Simulation summary

Task: estimate the r²SCAN result for CeZrTaN3 [P21/m].
Answer: mean Bader basin volume (Ce) 16.2 Å³, mean Bader basin volume (Zr) 12.0 Å³, mean Bader basin volume (Ta) 12.9 Å³ and mean Bader basin volume (N) 11.8 Å³

Q: What does r²SCAN give for monoclinic Ti2RhPt [C2/m]?
A: The mean Bader basin volume (Ti) is 9.7 Å³, the mean Bader basin volume (Rh) is 19.1 Å³ and the mean Bader basin volume (Pt) is 21.6 Å³.

Q: What does r²SCAN give for argutite (GeO2)?
A: The mean Bader basin volume (Ge) is 6.0 Å³ and the mean Bader basin volume (O) is 11.0 Å³.

Q: What does r²SCAN give for trigonal BaThV2O8 [P-3m1]?
A: The mean Bader basin volume (Ba) is 25.4 Å³, the mean Bader basin volume (Th) is 19.4 Å³, the mean Bader basin volume (V) is 7.7 Å³ and the mean Bader basin volume (O) is 18.7 Å³.

Task: estimate the r2SCAN+U result for monoclinic La3AgFe4O12 [Pm].
Answer: mean Bader basin volume (Ag) 16.9 Å³, mean Bader basin volume (La) 17.1 Å³, mean Bader basin volume (Fe) 7.0 Å³ and mean Bader basin volume (O) 11.5 Å³

Task: estimate the r2SCAN+rVV10 result for monoclinic Ba2AlGeP [P21/m].
Answer: mean Bader basin volume (Ba) 30.6 Å³, mean Bader basin volume (Al) 14.1 Å³, mean Bader basin volume (Ge) 48.8 Å³ and mean Bader basin volume (P) 37.8 Å³

Task: estimate the r²SCAN result for TiNbGa6 [P4/mmm].
Answer: mean Bader basin volume (Ti) 11.1 Å³, mean Bader basin volume (Nb) 15.7 Å³ and mean Bader basin volume (Ga) 16.3 Å³

Task: estimate the r2SCAN+U+rVV10 result for orthorhombic Cs3Ti2Br9 [Cmc21].
Answer: mean Bader basin volume (Cs) 37.4 Å³, mean Bader basin volume (Ti) 10.3 Å³ and mean Bader basin volume (Br) 36.9 Å³

Task: estimate the r²SCAN result for monoclinic Sc2Se2S [C2/m].
Answer: mean Bader basin volume (Sc) 10.6 Å³, mean Bader basin volume (Se) 32.6 Å³ and mean Bader basin volume (S) 32.2 Å³

Task: estimate the r²SCAN result for monoclinic K2TiOS2 [C2/c].
Answer: mean Bader basin volume (K) 20.6 Å³, mean Bader basin volume (Ti) 9.4 Å³, mean Bader basin volume (O) 17.8 Å³ and mean Bader basin volume (S) 33.8 Å³

Q: What does r2SCAN+rVV10 give for Sr4As2O [P21/m]?
A: The mean Bader basin volume (Sr) is 22.1 Å³, the mean Bader basin volume (As) is 50.2 Å³ and the mean Bader basin volume (O) is 17.3 Å³.

Task: estimate the r²SCAN result for La2Ir2Al [C2/c].
Answer: mean Bader basin volume (La) 21.9 Å³, mean Bader basin volume (Ir) 28.1 Å³ and mean Bader basin volume (Al) 11.9 Å³

Task: estimate the r2SCAN+rVV10 result for Pb(H2SO4)(HSO4)2 [P-1].
Answer: mean Bader basin volume (Pb) 20.2 Å³, mean Bader basin volume (H) 1.3 Å³, mean Bader basin volume (S) 3.6 Å³ and mean Bader basin volume (O) 16.5 Å³

Task: estimate the r²SCAN result for tetragonal CaRu2Zn2B [P4/mmm].
Answer: mean Bader basin volume (Ca) 13.6 Å³, mean Bader basin volume (Ru) 18.7 Å³, mean Bader basin volume (Zn) 17.0 Å³ and mean Bader basin volume (B) 9.8 Å³

Task: estimate the r2SCAN+rVV10 result for cubic PdSnBi [F-43m].
Answer: mean Bader basin volume (Pd) 20.9 Å³, mean Bader basin volume (Sn) 24.7 Å³ and mean Bader basin volume (Bi) 27.4 Å³

Q: What does r2SCAN+rVV10 give for NaTl3Np2S6 [C2/m]?
A: The mean Bader basin volume (Na) is 9.3 Å³, the mean Bader basin volume (Tl) is 29.6 Å³, the mean Bader basin volume (Np) is 19.4 Å³ and the mean Bader basin volume (S) is 29.3 Å³.

Task: estimate the r²SCAN result for tetragonal Ca2YMgO [P4/mmm].
Answer: mean Bader basin volume (Ca) 16.3 Å³, mean Bader basin volume (Y) 27.3 Å³, mean Bader basin volume (Mg) 44.3 Å³ and mean Bader basin volume (O) 16.4 Å³

Q: What does r²SCAN give for monoclinic Mg2SbH [P21/m]?
A: The mean Bader basin volume (Mg) is 7.5 Å³, the mean Bader basin volume (Sb) is 59.5 Å³ and the mean Bader basin volume (H) is 15.7 Å³.

Q: What does r2SCAN+rVV10 give for HgGaSCl [P3m1]?
A: The mean Bader basin volume (Hg) is 35.3 Å³, the mean Bader basin volume (Ga) is 11.8 Å³, the mean Bader basin volume (S) is 26.3 Å³ and the mean Bader basin volume (Cl) is 28.6 Å³.

Q: What does r²SCAN give for YFeAl4 [P21/m]?
A: The mean Bader basin volume (Y) is 15.8 Å³, the mean Bader basin volume (Fe) is 27.3 Å³ and the mean Bader basin volume (Al) is 15.3 Å³.

Q: What does r2SCAN+rVV10 give for tetragonal Rb2EuMgBi2 [P-4m2]?
A: The mean Bader basin volume (Rb) is 33.9 Å³, the mean Bader basin volume (Eu) is 24.3 Å³, the mean Bader basin volume (Mg) is 11.8 Å³ and the mean Bader basin volume (Bi) is 67.2 Å³.

Task: estimate the r²SCAN result for D024 ZrPd3 [P63/mmc].
Answer: mean Bader basin volume (Zr) 12.5 Å³ and mean Bader basin volume (Pd) 17.2 Å³

Task: estimate the r²SCAN result for tetragonal SrLaPd4Si4 [P4/mmm].
Answer: mean Bader basin volume (Sr) 17.1 Å³, mean Bader basin volume (La) 20.6 Å³, mean Bader basin volume (Pd) 19.7 Å³ and mean Bader basin volume (Si) 16.8 Å³

Q: What does r2SCAN+U give for trigonal K3Mg2MnF9 [P-3m1]?
A: The mean Bader basin volume (K) is 17.6 Å³, the mean Bader basin volume (Mg) is 4.4 Å³, the mean Bader basin volume (Mn) is 9.5 Å³ and the mean Bader basin volume (F) is 14.2 Å³.